Computed values

With r2SCAN meta-GGA, we obtain for the (100) surface of Gd2Si2O7 (space group Pnma) a surface energy γ of 1.01 J/m^2.

With r²SCAN+rVV10, we obtain for In₂S (indium sulfide) (space group #166) a formation enthalpy of -0.39 eV atom⁻¹.

With phonons alone in r²SCAN, at 300 K, we obtain for A15 V₃As (space group #223) an electron mean free path λ at 300 K (r2SCAN, with any SOC correction) of 3.7 nm and a ρ_ph(300 K) from r2SCAN with any SOC correction of 75.23 μΩ-cm.

Calculations on wurtzite-stannite Cu₂MgSiSe₄ with r2SCAN meta-GGA yield a density ρ of 4.68 g/cm3, a formation energy with respect to competing phases of 14 meV/atom and a cohesion energy of 3.68 eV atom⁻¹. When it is measured, the density is 4.676 g/cm³ (orthorhombic, single crystal, calculated from X-ray cell).

Calculations on the (211) surface of Y3InN (space group Pm-3m) with r2SCAN meta-GGA yield a work function φ of 2.86 eV.

With r2SCAN meta-GGA, we obtain for La₃Ge₇ (lanthanum germanide) (space group #65) a net spin moment of 0.00 μB/atom.

With r2SCAN meta-GGA, we obtain for MgNi₃Si₂ (magnesium nickel silicide) (space group #191) (remark: the magnetic order is undecided) a net spin moment of 0.04 μB/atom.

With perturbation theory (r²SCAN), we obtain for zincospiroffite (Zn₂Te₃O₈) a high-frequency dielectric constant ε_∞ used in the AMSET calculation of 4.1.

With a thermal average over PBEsol's bands (fitted to HSE06's), we obtain for Ag₂GaAlO₄ (silver gallium aluminum oxide) (space group #164) a HSE06 hole conductivity mass m*_cond of 2.064 m0.

Calculations on Fe13Si3 (space group Pm-3m) with r2SCAN meta-GGA yield a density ρ of 7.42 g/cm3, a formation energy with respect to competing phases of 17 meV/atom, a cohesion energy of 4.82 eV atom⁻¹ and a D(E_F) of 0.71 per eV per atom.

Calculations on brownmillerite Ca₂Al₂O₅ with GW (G₀W₀@r²SCAN) yield a calculated band gap of 6.40 eV.

With an optimally tuned hybrid (PBE-based, with a spin-orbit correction), we obtain for CaAg₂Se₂ (calcium silver selenide) (space group #164) a calculated smallest vertical gap minus fundamental gap at the optimally tuned hybrid level of 0.00 eV.

Calculations on Ag₂HgSiTe₂Se₂ (space group #5) with HSEsol yield a formation enthalpy of -0.26 eV atom⁻¹.

With r2SCAN meta-GGA, we obtain for the La-Cu-Ga compound La₂CuGa (space group #59) a ρ_ph(300 K) along the best-conducting direction (r2SCAN) of 113.81 μΩ-cm.

With r²SCAN with independent particles and HSE06's gap, at 589 nm, we obtain for Bi₂(SO₄)₃ (space group #148) a birefringence at 589 nm (if below the direct band gap) of 0.013 and a real part of the refractive index at 589 nm (provided the direct gap exceeds the photon energy) of 1.69.

Calculations on the Mn-Pd-Au compound MnPd₄Au₄ (space group #139) with r2SCAN meta-GGA yield a density ρ of 14.60 g/cm3, a formation energy with respect to competing phases of 4 meV/atom, a cohesion energy of 3.92 eV atom⁻¹ and a D(E_F) of 0.32 per eV per atom.

With G₀W₀@r²SCAN, with spin-orbit coupling where it matters, at 300 K, we obtain for langasite-type Ca₃Al₃NbSi₂O₁₄ a valence-band density of states mass from G₀W₀ of 8.47 m0.

With r²SCAN, intrinsic part, bands filled at 300 K, we obtain for HfTiN (space group C2/m) a r2SCAN SHC of -181 ħ/e S/cm and a SHC for spin along the spin-current direction (r2SCAN) of 119 ħ/e S/cm.

Calculations on the (041) face of Hf₂ZrGaC (hafnium zirconium gallium carbide) (space group #63) with r2SCAN meta-GGA yield a surface energy γ of 2.31 J/m^2.

Calculations on the (110) face of Ti-W-Re compound TiW₂Re (space group #71) with r2SCAN meta-GGA yield a surface energy γ of 3.50 J/m^2.

With the Boltzmann equation for a metal (r²SCAN, scaled by Ziman's formula, with PBEsol's spin-orbit correction), we obtain for TaBeB (space group P-6m2) a r2SCAN Ziman electron-phonon resistivity at 77 K, SOC-corrected where applicable of 1.19 μΩ-cm.

With r2SCAN meta-GGA, we obtain for the (112̄0) face of CdGaSbTe (space group #160) a valence band maximum below the vacuum level of 5.10 eV.

With r2SCAN meta-GGA, we obtain for the (001) face of Hf₃SiO₈ (space group #5) a surface energy γ of 1.43 J/m^2.

With HSE06 with spin-orbit coupling, we obtain for BiInS₂ (bismuth indium sulfide) (space group #166) a ΔE_g (smallest vertical gap minus band gap, HSE06 with SOC) of 0.03 eV and a HSE06 energy gap without minus with spin-orbit interaction of -0.27 eV.

Calculations on Zn2SnO4 (space group P4122) (carriers: holes) with HSE06 with spin-orbit coupling where it matters, at 300 K yield a density of states effective mass of holes calculated with the HSE06 hybrid functional of 15.88 m0.

With r²SCAN+rVV10, we obtain for anhydrite (CaSO₄) a G of 34 GPa and a modulus of elasticity of 89 GPa. Experimentally, CaSO4 (Cmcm) has a shear modulus of 34 GPa (anhydrite) and a Young's modulus of 79 GPa (anhydrite).

With r2SCAN meta-GGA, we obtain for the Fe-Ir compound Fe₃Ir (space group #225) a largest atomic magnetic moment of 3.08 μ_B, a μ_0M of 2.20 T, a Fermi-level spin polarization magnitude of 18 % and a ferromagnetic stabilization energy relative to the lowest competing magnetic order of 177 meV per magnetic atom.

With HSE06 hybrid DFT, we obtain for wurtzite GaN (space group P63mc) (temperature: 300) a κ_ph at 300 K along the most thermally conductive direction, from the BTE at the HSE06 level of 237.38 W/m-K, an average lattice thermal conductivity without isotope scattering at 300 K from the Boltzmann transport equation using HSE06 of 320.43 W/m-K, a 4-phonon scattering normalised by total scattering for heat-transporting modes at 300 K (phonon Boltzmann equation, HSE06 hybrid DFT) of 5.5 %, a mean free path above which phonons carry half of the heat at 300 K (Boltzmann transport, HSE06) of 354.1 nm, a HSE06 lattice thermal conductivity in the a direction at 300 K from the phonon BTE of 237.38 W/m-K and a HSE06-BTE κ_l ∥ b at 300 K of 237.38 W/m-K. Measurements on GaN (P63mc) find a thermal conductivity of 200 W/(m K) (single crystal, 1e+18 carriers per cm³, in the basal plane, 298 K, n-type, laser flash).

Calculations on Cu₂CoSiO₅ (space group #15) (temperature: 300, grain: 50) with HSE06 hybrid DFT yield a 4-phonon scattering normalised by total scattering for heat-transporting modes at 300 K (phonon Boltzmann equation, HSE06 hybrid DFT) of 12.4 %, a mean free path above which phonons carry half of the heat at 300 K (Boltzmann transport, HSE06) of 4.0 nm and a κ_L/κ_L,bulk for a grain size of 50 nm (HSE06, 300 K) of 87.8 %.

Calculations on In₃AlN₄ (indium aluminum nitride) (space group #8) with a fit to the RPA's screening (on r²SCAN's bands) yield a range-separation parameter μ of 1.33 Å⁻¹.

Calculations on Sc3Te4 (space group R3m) with rev-vdW-DF2 yield a net spin moment of 0.00 μB/atom.

Calculations on Cu₃SiS₄ (space group #121) with r2SCAN meta-GGA yield a formation enthalpy of -0.54 eV atom⁻¹.